formula & space group & system & theory & remark & result \\
\hline
cubic Nb3Rh & Pm-3n, no. 223 & - & MS0 & - & density of states within about 0.4 eV of the Fermi energy 0.829 states/eV per atom \\
rhombohedral CuGePS (11-20) & R3m, no. 160 & 3.7 Å film & r2SCAN+rVV10+SOC & doubtful: it includes the strain energy of another functional's geometry & surface energy γ 0.67 J/m² \\
Al4CoCuRu2 & - & film, in (110) orientation,, about 8 Å thick & HSE06 hybrid DFT & - & density of states within about 0.2 eV of the Fermi energy 0.284 states/eV per atom; spin polarisation in the vicinity of the Fermi level 9.39 %; highest spin moment of any atom 1.610 μB \\
Cu2ZnSiO4 & C2/m & - & PBEsol0 & - & computed maximum gap around the Fermi energy 3.350 eV; computed energy separation between the highest filled and lowest empty states 3.350 eV \\